DFT results

With r²SCAN, we obtain for phosphorus replacing oxygen in α-alumina in R3̄c (C1-symmetric defect with net charge +1) a P-O bond distance at the defect site of 1.847 Å and a net spin magnetic moment of 0 Bohr magnetons.